First-principles data

1. amorphous indium gallium zinc oxide with an atomic ratio of In:Ga:Zn = 1:2:1, O atom (bonded to 1 In and 2 Ga; 3.59 Å from the defect) at an O vacancy holding one H (charge +1; as H on metal; the missing O was bonded to 1 Ga and 3 Zn; nearest metals Zn at 1.7 Å, Zn at 1.9 Å, Zn at 2.1 Å, Ga at 2.7 Å and In at 3.5 Å): HSE06 on r²SCAN geometries (remark: such values missed their lab check; a learned potential made the glass) quadrupole coupling C_Q of ¹⁷O 5.32 MHz
2. low-density amorphous InGaZnO4 (5.24 g/cm³), O atom (bonded to 1 In and 2 Ga; 2.97 Å from the defect) at an O vacancy (charge +2; the missing O was bonded to 2 Ga and 1 Zn; nearest metals Zn at 1.7 Å, Ga at 2.6 Å, Ga at 2.8 Å, Ga at 3.6 Å and Ga at 3.7 Å): DFT-r2SCAN (remark: such values missed their lab check; a learned potential made the glass; includes a lasting rearrangement of the glass) quadrupole coupling C_Q of ¹⁷O 5.93 MHz, field-gradient asymmetry η 0.32
3. non-crystalline In-Zn oxide of metal composition In:Zn = 1:3, O atom (bonded to 1 In and 3 Zn at 1.96 to 2.34 Å), melt-quench model no. 4, without defects: DFT-r2SCAN (remark: such values missed their lab check; a learned potential made the glass) quadrupole coupling C_Q of ¹⁷O 3.06 MHz, field-gradient asymmetry η 0.60
4. Ga2O3 in the amorphous state, O atom (bonded to 3 Ga at 1.83 to 2.00 Å), melt-quench model no. 4, without defects: r²SCAN with semicore states (remark: such values missed their lab check; a learned potential made the glass) quadrupole coupling C_Q of ¹⁷O 6.16 MHz
5. amorphous indium gallium zinc oxide with an atomic ratio of In:Ga:Zn = 1:3:2, O atom (bonded to 1 In, 1 Ga and 1 Zn; 2.84 Å from the defect) at interstitial H (charge +1; as a hydroxyl; nearest metals Zn at 2.4 Å, Zn at 2.5 Å, In at 2.6 Å, Zn at 2.7 Å and Zn at 3.0 Å): DFT-r2SCAN (remark: such values missed their lab check; a learned potential made the glass; the sign means little, as η is near 1) quadrupole coupling C_Q of ¹⁷O 4.69 MHz, field-gradient asymmetry η 0.90
6. amorphous indium gallium zinc oxide with an atomic ratio of In:Ga:Zn = 2:3:1, O atom (bonded to 1 In and 1 Ga at 1.79 to 2.06 Å), melt-quench model no. 2, without defects: LAK on r²SCAN geometries (remark: such values missed their lab check; a learned potential made the glass; the sign means little, as η is near 1) quadrupole coupling C_Q of ¹⁷O -5.37 MHz
7. amorphous indium gallium zinc oxide with an atomic ratio of In:Ga:Zn = 1:1:2, O atom (bonded to 1 In, 1 Ga and 1 Zn; 2.69 Å from the defect) at interstitial H (charge +1; as a hydroxyl; nearest metals Zn at 2.3 Å, Zn at 2.5 Å, Ga at 2.5 Å, In at 2.9 Å and Ga at 3.0 Å): DFT-r2SCAN (remark: such values missed their lab check; a learned potential made the glass; the sign means little, as η is near 1) quadrupole coupling C_Q of ¹⁷O 4.31 MHz, field-gradient asymmetry η 1
8. non-crystalline In-Ga oxide of metal composition In:Ga = 3:1, O atom (bonded to 1 In and 2 Ga; 3.39 Å from the defect) at an O vacancy (charge +2; the missing O was bonded to 1 In and 2 Ga; nearest metals Ga at 2.0 Å, Ga at 2.1 Å, In at 2.2 Å, Ga at 3.2 Å and In at 3.2 Å): LAK on r²SCAN geometries (remark: such values missed their lab check; a learned potential made the glass) quadrupole coupling C_Q of ¹⁷O 5.23 MHz
9. amorphous In-Ga-Zn oxide (In:Ga:Zn = 2:1:1), O atom (bonded to 3 In and 1 Zn; 3.56 Å from the defect) at an O vacancy holding one H (charge +1; as H on metal; the missing O was bonded to 2 In and 2 Zn; nearest metals Zn at 2.0 Å, In at 2.2 Å, In at 2.2 Å, Zn at 2.5 Å and Zn at 3.5 Å): LAK on r²SCAN geometries (remark: such values missed their lab check; a learned potential made the glass) quadrupole coupling C_Q of ¹⁷O -2.83 MHz
10. amorphous In-Ga oxide (In:Ga = 1:1), O atom (bonded to 2 In and 1 Ga; 3.07 Å from the defect) at an O vacancy (charge 0; the missing O was bonded to 4 In; nearest metals In at 1.7 Å, In at 2.1 Å, In at 2.5 Å, In at 2.6 Å and Ga at 3.8 Å): LAK on r²SCAN geometries (remark: such values missed their lab check; a learned potential made the glass; includes a lasting rearrangement of the glass) quadrupole coupling C_Q of ¹⁷O 3.81 MHz
11. amorphous In-Ga oxide (In:Ga = 2:1), O atom (bonded to 4 In; 3.77 Å from the defect) at an O vacancy (charge +2; the missing O was bonded to 2 In and 1 Ga; nearest metals Ga at 1.8 Å, In at 2.5 Å, In at 2.6 Å, In at 2.9 Å and In at 3.4 Å): LAK on r²SCAN geometries (remark: such values missed their lab check; a learned potential made the glass; includes a lasting rearrangement of the glass) quadrupole coupling C_Q of ¹⁷O 2.90 MHz
12. amorphous indium gallium zinc oxide with an atomic ratio of In:Ga:Zn = 1:1:4, O atom (bonded to 1 Ga and 3 Zn; 3.62 Å from the defect) at interstitial H (charge -1; as H on metal; nearest metals Ga at 1.5 Å, Ga at 2.3 Å, Zn at 2.5 Å, Zn at 3.0 Å and Ga at 3.1 Å): LAK on r²SCAN geometries (remark: such values missed their lab check; a learned potential made the glass; usually not the lowest form at this charge) quadrupole coupling C_Q of ¹⁷O -2.73 MHz